| compound | system | theory | result |
|---|---|---|---|
| first transition state in the aqueous cleavage of the Si-O bond of Si(CH3)(OH)2-OSiH3 (a cluster model of a low-k organosilicate) by NH3 | 3 further explicit waters, etchant at 1 mol/L, associative path; at this point: Si-N forms | ωB97M-V/SMD//B3LYP-D4 | Si-O Wiberg bond order (bond to the leaving group) 0.65; IAO-derived charge of the silicon center 1.80 e; IAO partial charge of the leaving oxygen atom -1.03 e; Wiberg bond index of the forming Si–N bond 0.15 |
| intermediate in the aqueous cleavage of the Si-O bond of Si(CH=CH2)(OH)2-OSiH3 (a cluster model of a low-k film or a silane's monolayer) by water | 3 further explicit waters, in pure water, associative path; at this point: adduct | ωB97M-V/SMD//B3LYP-D4 | Si-O Wiberg bond order (bond to the leaving group) 0.54; IAO-derived charge of the silicon center 1.74 e; IAO partial charge of the leaving oxygen atom -1.04 e |